Simulation summary

According to optB88-vdW, AgZnInS<sub>3</sub> (No. 8) has a V/N of 23.8 Å³ per atom.